Compound	System	Theory	Remark	Result
amorphous indium gallium oxide with an atomic In:Ga ratio of 1:1	O atom (bonded to 2 In at 2.00 to 2.04 Å), defect-free, melt-quenched sample 4	r2SCAN with semicore states	such values missed their lab check; a learned potential made the glass	C_Q(¹⁷O) 5.79 MHz
F_O in amorphous In-Ga-Zn-O (In:Ga:Zn = 1:1:2)	at an O site with original bond lengths of 1.79 and 1.85 Å (Ga–O) and 1.94 Å (Zn–O)	HSE06 (relaxed in HSE06)	a learned potential made the glass; not checked against measurements; one site in one model	O vacancy filling energy relative to ½F2 (q = 0 empty, q = +1 filled, EF at the CBM, negative if exothermic) -3.63 eV
aqueous oxidation of the Si-As bond of Si(OH)3-AsH2 (a cluster model of arsenic-doped silicon) by peracetic acid	explicit solvation by 3 extra H2O, etchant conc. 1 M, nonconcerted oxidation, alternate mechanism to the lowest found	r2SCAN-D4/SMD//B3LYP-D4	this method missed its lab check	overall free-energy barrier ΔG‡ (25 °C, largest climb from the reactants or any earlier minimum) 39.8 kJ/mol
polar Pca2₁ phase of ZrO2 with 6.25 cat.% Ge	+2% biaxially strained (001) film, disorder represented by a single Zr30Ge2O64 SQS, concerted polarization flip via Pbcm as the oxygens pass between cations from one side of their plane to the other	DFT (PBEsol)	not checked against measurements	ΔEsw (switching barrier) 179.4 meV per formula unit; reaction energy of polarization switching, E_final − E_initial, without dopant rearrangement 0.3 meV per formula unit; Ps = ΔP/2 along the c axis 79.8 μC/cm²